Computed values

Q: What does DFT-r2SCAN give for one impact of a neutral 5 eV Cl atom on uncovered Mo(110) substrate (perpendicular impact, aimed 0.87 Å laterally from a surface Mo atom at the very top and 0.84 Å from a deeper Mo atom 2.1 Å beneath the top, 0 K slab) (remark: not checked against measurements; one trajectory, not a mean)?
A: The ΔE_final of the relaxed Cl-holding slab and everything that left it, at rest, relative to the untouched slab plus free Cl is -4.32 eV.

Task: estimate the DFT-r2SCAN result for one impact of a neutral 5 eV Cl atom on uncovered W(110) substrate (perpendicular impact, aimed 0.87 Å laterally from a surface W atom at the very top and 0.84 Å from a deeper W atom 2.1 Å beneath the top, 0 K slab) (remark: not checked against measurements; a longer run might end differently; one trajectory, not a mean).
Answer: ΔE_final of the relaxed Cl-holding slab and everything that left it, at rest, relative to the untouched slab plus free Cl -4.14 eV

Q: What does r2SCAN+rVV10 on r2SCAN geometries give for one impact of a neutral 25 eV Br atom on bare Si(100), with buckled dimers (p(2×2)) (incident along the normal, on a line that passes 1.79 Å from Si at the top and 0.84 Å from Si 1.4 Å below the top, slab at 0 K) (remark: not checked against measurements; a longer run might end differently; one trajectory, not a mean)?
A: The ΔE_final of the relaxed Br-holding slab and everything that left it, at rest, relative to the untouched slab plus free Br is -1.59 eV.